Crystal & Symmetry & Case & Theory & Remark & Result \\
\hline
Ga1 Ni7 P2 & I4/mmm & - & DFT-r2SCAN & - & formation energy -0.5 eV per atom \\
NiCu4Al2 & Cm & (010) surface, 7.1 Å film & HSEsol & - & computed band-gap energy 0.0 eV \\
NbRhP & Pnma & neutral P-on-Nb antisite, 24-atom cell & optPBE-vdW & - & average DOS within approximately ±0.4 eV of the Fermi level 0.526 states/eV per atom \\
YRu2Zn2C & P4/mmm & In substituting for Zn, 12.5% In & HSE12s & - & average DOS within approximately ±0.4 eV of the Fermi level 0.317 states/eV per atom \\
(100)-oriented Mn1 O6 Sr2 Te1 surface & I4/m & 11.2 Å film & PBEsol+DMFT & not the ground state & long-time d-shell moment in the paramagnet (maximum over sites) 3.899 Bohr magnetons; largest instantaneous d-shell magnetic moment 3.992 Bohr magnetons \\
(10$\bar{1}$0)-oriented Al6 Co1 Ge2 surface & P$\bar{6}$2m & 11.5 Å film & DFT-HSE06 & doubtful: it includes the strain energy of another functional's geometry & surface energy per unit area 0.8 J m⁻² \\
Ba3 Bi1 O9 Sc2 & P$\bar{3}$m1 & strontium substitutional on barium (Sr$_{\mathrm{Ba}}$) (site 2 of 2), 1 in 6 & DFT-r2SCAN & - & lattice constant a 5.903 Å; length of lattice vector c 7.249 Å; mean dopant-site bond length (CN = 12) 2.934 Å; relative change in volume per atom -0.910 % \\
VPdAu & I4mm & (110) surface, 5.8 Å film & DFT-PBEsol & - & workfunction 4.8 eV \\
Li3 Nb1 O4 & P2/c & zinc substitutional on lithium (Zn$_{\mathrm{Li}}$) (site 2 of 3), 1 in 12 & DFT-r2SCAN & - & net spin magnetization integrated over the cell 1 Bohr magnetons; largest single-site spin moment (m$_{max}$) 0.499 Bohr magnetons \\
ordered CaSi$_{0.5}$Ge$_{0.5}$O$_{3}$ & Fm$\bar{3}$m & - & DFT-r2SCAN & doubtful: the cell and its end members may not have kept one structure & ΔH$_{mix}$ relative to CaSiO$_{3}$ (Pm$\bar{3}$m) and CaGeO$_{3}$ (Pm$\bar{3}$m) 1.172 meV/atom \\
Sc4Ru7Ge6 & Im-3m & - & DFT-r2SCAN & - & lattice constant a 8.110 Å \\
Al1 As1 B3 N1 P2 & Pm & - & MACE-MPA-0 (machine-learned potential) & - & Voigt–Reuss–Hill shear modulus 68.13 GPa; VRH Young's modulus 173.1 GPa; maximum phonon frequency at Γ (simulation cell) 561.7 cm⁻¹; ΔH$_{mix}$ relative to B$_{3}$AlNP$_{3}$ (Amm2) and B$_{3}$AlNAs$_{3}$ (Amm2) 11.56 meV/atom; Hill-averaged Poisson ratio 0.270; v$_{L}$ (polycrystal) 7.813 km s⁻¹ \\
(110)-oriented Ir1 Ru1 Sc1 Zr1 surface & F$\bar{4}$3m & 11.4 Å film & DFT-r2SCAN & - & average nearest-neighbor distance ⟨d$_{NN}$⟩ 2.737 Å; extent of the slab's atomic coordinates along the surface normal 9.407 Å; shortest interatomic distance d$_{min}$ 2.637 Å \\
ordered In$_{0.8}$Al$_{0.1}$Ga$_{0.1}$P$_{0.6}$Sb$_{0.4}$ & C2 & - & DFT-HSE06 & - & cell volume per atom 28 A^3/atom \\
La3IrPt & C2/m & Fe substituting for Pt, 1 in 6 & BEEF-vdW & - & average DOS within approximately ±0.4 eV of the Fermi level 0.764 states/eV per atom \\
ordered Hg$_{0.5}$Zn$_{0.5}$Se$_{0.25}$Te$_{0.75}$ & P$\bar{4}$m2 & arsenic substitutional on tellurium (As$_{\mathrm{Te}}$) (next to 2 Hg and 2 Zn), 1 in 12 & DFT-PBEsol & - & ΔE$_{sub}$ 0.8 eV \\
Sr4In2Ga & R-3m & (10-11) surface, 4.8 Å film & BEEF-vdW & - & workfunction 2.7 eV \\
Al1 La9 Sn2 & P4/mmm & lead substitutional on tin (Pb$_{\mathrm{Sn}}$), 1 in 4 & DFT-HSE06 & - & ΔE$_{sub}$ 0.3 eV \\
In4 N1 P3 & Amm2 & oxygen substitutional on nitrogen (O$_{\mathrm{N}}$), 1 in 4 & DFT-HSE06 & - & computed energy gap between occupied and unoccupied states 0.000 eV \\
In2PSb & Pm & Pb substituting for In (site 4 of 6), 1 in 12 & DFT-PBEsol & - & ΔE$_{sub}$ 1.1 eV \\
MgAg2SiSe4 & I-42m & - & DFT-HSE06 & - & formation energy -0.6 eV per atom \\
Hf3TaS2Te3Se3 & Pm & - & r2SCAN+D3(BJ) & - & cell volume per atom 26 A^3/atom \\
(100)-oriented Li2 Ra1 S4 Si1 surface & I$\bar{4}$2m & 16.5 Å film & N12 & doubtful: it includes the strain energy of another functional's geometry & surface energy per unit area 0.4 J m⁻² \\
Cu1 F2 O2 Pb2 & Fmmm & - & PBEsol+DMFT & - & long-time d-shell moment in the paramagnet (maximum over sites) 0.751 Bohr magnetons; largest instantaneous d-shell magnetic moment 0.909 Bohr magnetons \\